First-principles data

PBE0-D3(BJ)//ωB97X-D3(BJ) gives the TaF4(PH3) + F⁺ + 2e⁻ channel in the electron ionization of gas-phase TaF5(PH3) (remark: not checked against measurements) a thermochemical threshold energy at 0 K of 23.46 eV.

one-shot HSE06 on r2SCAN+rVV10 orbitals and geometries gives a free-standing (010) film of 6 cation layers cut from antipolar orthorhombic (Pbca) Hf0.5Zr0.5O2 (indexed on a 10.0 × 5.2 × 5.1 Å cell, Hf and Zr in alternate planes, in-plane lattice relaxed, with areas as cut, bare) (remark: not checked against measurements) a surface energy (mean of both faces) of 1.6 J/m2, an energy relative to the bulk monoclinic (P21/c) phase of 487.1 meV per cation and an energy of the crystal that it was cut from relative to the bulk monoclinic (P21/c) phase of 54.8 meV per cation.